Computed values

When InSbY3Al3N8 in Pm is calculated with DFT-PBEsol (remark: doubtful: it includes the strain energy of another functional's geometry), the alloy formation enthalpy from the Pm parent compounds In₂Y₃Al₃N₈ and Sb₂Y₃Al₃N₈ is -4.062 meV per atom.